Calculated properties

r2SCAN molecular dynamics gives the recoil ejection of F from the surface of clean Si(100)-p(2×2) buckled-dimer surface after addition of 6.8 F atoms per nm² (1.18 nm² slab at 0 K, outermost F with 1 bond to substrate Si, launched at 6.918 eV along the outward normal, single run) a kinetic energy of the F along the normal (at 6.73 fs) of 5.22 eV, a kinetic energy of the F along the normal (at 14.88 fs) of 3.23 eV, a kinetic energy of the F along the normal (at 25.39 fs) of 1.84 eV, a kinetic energy of the F along the normal (at 36.53 fs) of 1.19 eV and a kinetic energy of the F along the normal (at 53.01 fs) of 0.78 eV.
r2SCAN molecular dynamics gives the recoil ejection of F from the surface of Si0.5Ge0.5(100)-(2×1), with one H on each dimer atom, then modified (H replaced by F: 1.6 per nm²) (1.22 nm² slab at 0 K, outermost F with 1 bond to substrate Si, launched at 6.783 eV along the outward normal, single run) a kinetic energy of the F along the normal (at 6.78 fs) of 5.19 eV, a kinetic energy of the F along the normal (at 14.9 fs) of 3.37 eV, a kinetic energy of the F along the normal (at 23.9 fs) of 2.18 eV, a kinetic energy of the F along the normal (at 35.9 fs) of 1.41 eV, a kinetic energy of the F along the normal (at 49.4 fs) of 1.06 eV and a kinetic energy of the F along the normal (at 65.9 fs) of 0.86 eV.
r2SCAN molecular dynamics predicts that the recoil ejection of F from the surface of initially bare TiN(100), then modified (N replaced by 3 F: 1.4 per nm²) (0.71 nm² slab at 0 K, outermost F with 1 bond to substrate Ti, launched at 6.491 eV along the outward normal, single run) (remark: the fragment may still share charge with the slab where its flight was stopped) has a kinetic energy of the F along the normal (at 6.87 fs) of 5.27 eV, a kinetic energy of the F along the normal (at 14.75 fs) of 3.83 eV, a kinetic energy of the F along the normal (at 22.35 fs) of 2.96 eV, a kinetic energy of the F along the normal (at 32.77 fs) of 2.28 eV and a kinetic energy of the F along the normal (at 44.36 fs) of 1.96 eV.
r2SCAN molecular dynamics predicts that the recoil ejection of F from the surface of fluorinated monoclinic HfO2(001), with 7.6 bridging F per nm² (kick 25° from the outward normal at a random open azimuth to the F atom, which has 2 F-Hf bonds to the surface and is outermost, 1.06 nm² cell at 0 K, one trajectory after a recoil of 9.732 eV) (remark: the fragment may still share charge with the slab where its flight was stopped) has a kinetic energy of the F along the normal (at 6.46 fs) of 6.87 eV, a kinetic energy of the F along the normal (at 12.52 fs) of 5.38 eV, a kinetic energy of the F along the normal (at 19.29 fs) of 4.15 eV, a kinetic energy of the F along the normal (at 28.14 fs) of 3.13 eV, a kinetic energy of the F along the normal (at 37.97 fs) of 2.45 eV and a kinetic energy of the F along the normal (at 47.07 fs) of 2.10 eV.